Simulation summary

Task: estimate the r2SCAN result for Sr5InAl5 (P-6m2) (remark: metallic, and in good metals electrons carry most of the heat).
Answer: bulk over shear modulus 1.67, longitudinal sound speed 4.30 km/s, transverse sound speed 2.48 km/s, mean sound speed 2.75 km/s, Debye temperature 266 K and minimum lattice thermal conductivity 0.54 W/(m K)

Q: What does r2SCAN+rVV10 give for ordered Hg0.5Zn0.5Te (Pna21)?
A: The bulk over shear modulus is 2.60, the longitudinal sound speed is 3.21 km/s, the transverse sound speed is 1.62 km/s, the mean sound speed is 1.81 km/s, the Debye temperature is 172 K and the minimum lattice thermal conductivity is 0.36 W/(m K).